Calculated properties

crystal  system  method  summed atomic spin populations Σρ_spin of the reactant 1 fragment
the reactant complex of the gas-phase ligand exchange MoH2Cl3 + AlH3 → MoH3Cl2 + AlH2Cl  doublet  ωB97X-D3(BJ)  0.99